First-principles data

Compound & Symmetry & Case & Functional & Remark & Result \\
\hline
bare Ru(0001) & - & band of the skeletal bend at C bonded to O, two Ru and W (mixed with the skeletal bend at Ru bonded to C, O and 9 Ru; the 3rd highest in wavenumber of 3 such; one mode per cell) at the reacting site after the step W(CO)6 → W(CO)5* + CO*, 1.0 nm² cell & PBEsol & such values missed their lab check in r2SCAN+rVV10; the product may have lower forms & ν̃_harm 381 cm-1 \\
cubic RuTi intermetallic & Pm$\bar{3}$m, no. 221 & sodium diffusing by the vacancy mechanism, on Ru's site, paired with a vacancy of Ru & optB86b-vdW on r²SCAN geometries & not checked against measurements & solute–vacancy binding enthalpy at 0 K (positive when the pair is bound) 0.07 eV \\
amorphous In-Ga-Zn-O (In:Ga:Zn = 2:3:1) & - & O atom (bonded to 1 In, 1 Ga and 1 Zn at 1.81 to 2.08 Å), defect-free, quenched sample 7 & LAK on r²SCAN geometries & such values missed their lab check; a learned potential made the glass & ¹⁷O quadrupolar coupling constant C_Q -4.99 MHz \\
Ta-site In in amorphous Ta$_{75}$Si$_{25}$ & - & mean over sites & r2SCAN & a learned potential made the glass & Bader effective charge of In, positive for electron loss -0.28 e; V$_{Bader}$(In) 18.2 Å^3; magnetic moment of In 0 Bohr magnetons; shortest interatomic distance from In 2.59 Å \\
hydroxylated α-cristobalite SiO$_2$(101) (single silanols, 4.9 OH/nm²) & - & band of the antisymmetric Si-C stretch of CH3 bonded to Si (mixed with the motion of the slab's own bonds; rock of CH3 bonded to Si; 2 modes per cell) at the reacting site before the step O-SiMe3* + ZrCl4 → O-ZrCl3* + SiMe3Cl (earlier: SiMe3(NMe2) binds at O-H and loses NMe2 as HNMe2), 1.6 nm² cell & PBEsol & not checked against measurements; less sure, as it couples to atoms that were held & IR intensity per cell from the dynamic dipole normal to the surface 0.1 km/mol \\
an O vacancy with added N near the interface of amorphous SiO2 on amorphous InGaZnO4 & - & 3.3 Å into the amorphous InGaZnO4 from interface 1 & HSE06 & one site in one model; the passivant doesn't stay bonded at the defect & IAO atomic charge of N for the defect in charge state +4 0.13 e \\
excess Ir atom in non-crystalline GeSe & - & charge 0, mean over cells' lowest sites & HSE06 on r²SCAN geometries & not checked against measurements; a learned potential made the glass; charge or spin leaves the guest in some cells; an electronic state is unsure & solution energy relative to a free Ir atom -7.23 eV \\
BaTiO$_3$ crystallized in a perovskite lattice & - & (001) film clamped to the lattice of LaNiO3, space group P4mm, pseudocubic axes a ≤ b & PBEsol on r²SCAN+rVV10 geometries & not checked against measurements & a-axis Born effective charge averaged over the O atoms -3.16 e; average Born effective charge of O along the b axis -3.16 e; average dynamical effective charge of oxygen in the c direction -2.38 e \\
Na and In co-doped wurtzite ZnO (8.33% and 8.33% of cation sites, respectively) & - & stress-free, one quasi-random Zn40Na4In4O48 cell, uniform polarization reversal through the layered hexagonal structure & HSE06 on r²SCAN+rVV10 geometries & - & calculated E$_g$ (at the transition state) 2.22 eV \\
amorphous In-Ga-Zn-O (In:Ga:Zn = 2:1:3) & - & O atom (bonded to 1 In and 3 Zn at 1.97 to 2.21 Å), defect-free, quenched sample 3 & LAK on r²SCAN geometries & such values missed their lab check; a learned potential made the glass & ¹⁷O quadrupolar coupling constant C_Q -3.39 MHz \\
amorphous ternary oxide containing indium and zinc in a mole ratio of 1 to 1 & - & O atom (bonded to 2 In and 2 Zn at 1.95 to 2.34 Å), defect-free, quenched sample 5 & r²SCAN with semicore states & such values missed their lab check; a learned potential made the glass & ¹⁷O quadrupolar coupling constant C_Q -3.46 MHz \\
amorphous Ga-Zn oxide (Ga:Zn = 2:1) & - & Ga atom (neighbours O at 1.90, 1.98, 2.00 and 2.04 Å; H at 1.57 Å; nearest metal Ga at 2.89 Å; 1.57 Å from the defect) at interstitial H (charge -1; as H on metal; nearest metals Ga at 1.6 Å, Ga at 2.5 Å, Ga at 2.9 Å, Ga at 3.0 Å and Ga at 3.2 Å) & r2SCAN & such values missed their lab check; a learned potential made the glass; usually not the lowest form at this charge & C_Q (e²qQ/h) of ⁷¹Ga -33.4 MHz; asymmetry parameter of the nuclear quadrupole interaction 0.81 \\
the reaction NH3* → NH2* + H* on Rh(111) precovered with 11.9 O per nm² & - & 1.01 nm² cell & rev-vdW-DF2 & this method missed its lab check on clean surfaces' barriers & forward activation barrier from the adsorbed reactant 2.13 eV; reverse activation barrier from the separately adsorbed products 0.64 eV; energy of the activated complex relative to the reactant in the gas phase 0.69 eV; ΔE$_{TS}$ relative to the clean surface (gas-phase reference for both) 0.46 eV \\
4H-SiC & - & defect pair of a magnesium substitutional on silicon and an arsenic substitutional on silicon, 4H polytype, charge 0, spin 1/2, on the quasi-cubic site of Si and the quasi-cubic site of Si, about C1 symmetry & DD-PBE0 on HSE06 geometries & - & total net spin on arsenic atoms 0.00 electrons; total net spin on carbon atoms 0.90 electrons; total net spin on magnesium atoms 0.05 electrons; total net spin on silicon atoms 0.04 electrons \\
cubic Ge & Fd$\bar{3}$m, no. 227 & substitutional C on the Ge site at the 90° Shockley partial dislocation, Burgers vector 1/6⟨112⟩, line along ⟨110⟩, glide plane (111), core structure: glide set, with the single-period reconstruction, one defect per 16.1 Å of line & r2SCAN & this method missed its lab check in Si & E$_b$ to the dislocation (E$_b$ > 0 attractive), E$_F$ − E$_{VBM}$ = 0.02 eV 0.82 eV; E$_b$ to the dislocation (E$_b$ > 0 attractive), E$_F$ − E$_{VBM}$ = 0.25 eV 0.82 eV \\
C* on Si-terminated tetragonal WSi$_2$(112) with additional Si preadsorbed at a coverage of 14.5 nm⁻² & - & 1.24 nm² cell & optB88-vdW//rev-vdW-DF2 & the same calculation in rev-vdW-DF2 missed its lab check on clean surfaces; the search may have missed a lower arrangement of the layer & formation energy (reference species: CH$_4$(g), H$_2$(g)) 0.78 eV \\
cubic ordered Ga$_{0.25}$Al$_{0.75}$P & P$\bar{4}$3m, no. 215 & arsenic interstitial, an ordered alloy & r2SCAN & the guest may have taken a host atom's site & arsenic Bader net charge at a total defect charge of +4 0.36 e \\
initial complex formed between WO(OH)2Cl2 and H2O in the gas phase before protolytic cleavage to WO(OH)3Cl and HCl & - & singlet & ωB97X-D3(BJ) & - & r(W–Cl) of the scissile bond 2.34 Å; bond order (Mayer) of the W–Cl bond broken on going from reactants to products 1.01; r(H–O) of the scissile bond 0.97 Å; bond order (Mayer) of the H–O bond broken on going from reactants to products 0.95; distance between the W and O atoms that become bonded in the reaction 2.45 Å; Mayer bond order of the new W–O bond made by the reaction 0.26 \\
rhombohedral perovskite AlLaO$_3$ & - & defect pair of a vacant lanthanum site and a fluorine substitutional on oxygen, in its lowest form at each charge & HSE06 & rough, as the host's stress is far from linear; not checked against measurements & d(E$_T$ − E$_V$)/dp, 0/-1 level -2 meV/GPa; pressure coefficient of E$_C$ − ε(0/-1) -7 meV/GPa \\
near-interface indium vacancy in the Al$_2$O$_3$/As-terminated In$_{0.5}$Ga$_{0.5}$As(001) stack & - & 5.4 Å into the In0.5Ga0.5As from interface 2, the lower As-terminated (001) face of In0.5Ga0.5As against Al2O3, at a site bonded to 4 As & HSE06 & one site in one model; the defect moves or rebonds away from this site & total spin magnetic moment (q = +2) 1 Bohr magnetons; shortest As···As separation across the vacancy, charge state +2 2.48 Å; largest atomic Hirshfeld spin population, on In, charge state +2 0.38 Bohr magnetons \\
inward diffusion of F at the Al-terminated γ-TiAl(110) surface & - & indices of the four-atom cell, the most weakly bound atom of an adsorbed layer of 10.2 F atoms/nm² (7 per cell), with the others left on the surface, from its most stable site up to 2.15 Å deep to that 2.15 to 5 Å deep & RPBE on rescaled rev-vdW-DF2 geometries & not checked against measurements; metastable, as a structure with another adatom moved lies lower; a whole plane shifted sideways, so it may depend on the slab's size; not the effective barrier, as the route passes a lower minimum that would trap the atom & transition-state energy relative to the initial state, excluding zero-point energy 0.34 eV \\
amorphous ternary oxide containing gallium and zinc in a mole ratio of 1 to 5 & - & O atom (bonded to 4 Zn; 3.11 Å from the defect) at interstitial H (charge +1; as a hydroxyl; nearest metals Zn at 2.5 Å, Zn at 2.5 Å, Ga at 2.7 Å, Zn at 2.9 Å and Zn at 3.3 Å) & HSE06 on r²SCAN geometries & such values missed their lab check; a learned potential made the glass & ¹⁷O quadrupolar coupling constant C_Q 3.17 MHz \\
the reaction SiH* → H* + Si* on Co/Si-terminated CoSi2(110) & - & - & harmonic transition-state theory on optB88-vdW//rev-vdW-DF2 & the same calculation in rev-vdW-DF2 missed its lab check on barriers & decadic logarithm of the forward rate coefficient in s⁻¹ at 200 °C 7.8; decadic logarithm of the forward rate coefficient in s⁻¹ at 300 °C 8.8; decadic logarithm of the forward rate coefficient in s⁻¹ at 400 °C 9.5; log10(k$_{rev}$/s⁻¹) at 300 °C, per site at unit coverages 11.1 \\
the transition state in the aqueous cleavage of the Sn-O bond of Sn(OH)3-OSn(OH)3 (a cluster model of SnO2) by water & - & 3 further explicit waters, in pure water, hydrolysis; at this point: Sn-O breaks & ωB97M-V/SMD//B3LYP-D4 & - & Sn-O Wiberg bond order (bond to the leaving group) 0.06 \\
NH$_2$/NH-terminated β-Si$_3$N$_4$(0001) (6.0 NH$_2$ nm⁻², 6.0 NH nm⁻²) & - & band of the Si-N stretch of NH2 bonded to Si (mixed with the motion of the slab's own bonds; 6 modes per cell) at the reacting site before the step N-H* + HfBr4 → N-HfBr3* + HBr, 1.5 nm² cell & PBEsol & not checked against measurements; rough, from few k-points & absolute IR intensity A per cell (E ∥ surface, both directions summed) 380 km/mol \\
amorphous In-Ga oxide (In:Ga = 1:1) & - & Ga atom (with a share of the trapped electrons; neighbours O at 1.88, 1.90 and 1.95 Å; nearest metal In at 2.70 Å; 4.09 Å from the defect) at interstitial H (charge -1; as a hydroxyl; nearest metals Ga at 2.3 Å, Ga at 2.5 Å, In at 2.6 Å, Ga at 2.6 Å and In at 2.9 Å) & r2SCAN & a learned potential made the glass; metals trap two of the electrons, and in HSE06 such forms are almost never as stable as charge +1; includes a lasting rearrangement of the glass & defect-induced increase in the s-electron population of the atom's sphere 0.07 \\
a-HfO$_2$ (6.7 OH/nm²) & - & N atom (bonded to 2 H and C, and to Hf of the surface) of intact adsorbed MeNH2, coverage 0.84 per nm² & r²SCAN ΔSCF on r²SCAN+rVV10 geometries & not checked against measurements; one small patch, and a learned potential made the glass & core-level N 1s binding-energy shift (relative to N bonded to 2 H and C in gaseous MeNH2) -0.19 eV; initial-state part of the N 1s shift (relative to N bonded to 2 H and C in gaseous MeNH2) 1.51 eV; final-state (screening) part of the N 1s shift (relative to N bonded to 2 H and C in gaseous MeNH2) -1.70 eV \\
Ti/Cu(100) (single adatom, 3% biaxial tensile strain) & - & - & r²SCAN+rVV10 & - & nearest-neighbour distance to Cu at the saddle point for the most facile hop 2.36 Å; vertical distance above the clean surface's outermost atom at the saddle of the minimum-barrier hop 1.72 Å; q$_{Bader}$(TS), lowest-barrier hop 0.95 e; abs(m$_s$) of the adatom from Hirshfeld partitioning, saddle point of the lowest-barrier hop 1.88 Bohr magnetons \\
O vacancy with added NH near the interface of Al2O3 on Al0.25Ga0.75N(0001) & - & 0.8 Å into the amorphous Al2O3 from interface 1, the Ga face, (0001), of Al0.25Ga0.75N against Al2O3 & HISS & one site in one model; not checked against measurements & free-radical NH binding energy (positive for binding), total charge +1 unchanged 3.87 eV; free-radical NH binding energy (positive for binding), total charge 0 unchanged 6.09 eV; NH removal energy to a free NH radical with E$_F$ at the Al$_{0.25}$Ga$_{0.75}$N conduction-band minimum 6.09 eV \\
the bcc Mo(001) / 6.7 F atoms per nm² / bcc Mo(001) junction & - & listed from the bottom up, close-packed rows parallel & PBEsol & the same calculation in r2SCAN missed its lab check; an idealized interface & smallest work of separation among the possible fracture planes 3.20 J/m2 \\
wurtzite Zn0.67Mg0.33O with In on 12.5% of the cation sites and compensating vacancies on 6.25% of the cation sites & - & stress-free, one quasi-random Zn23Mg16In6O48 cell, lowest unconstrained path found for polarization reversal in 48 formula units & HSE06 on r²SCAN+rVV10 geometries & not checked against measurements; the path passes a structure below both polar states & ferroelectric switching barrier 8.3 meV per formula unit \\
hexagonal NbN (niobium nitride) & P$\bar{6}$m2, no. 187 & one Cl atom captured by the N monovacancy, Cl next to 6 Nb and 8 N & r2SCAN & - & shortest chlorine-niobium distance 2.36 Å; shortest chlorine-nitrogen distance 2.92 Å; Cl offset from the closest perfect-lattice N position (a vacancy) 0.00 Å \\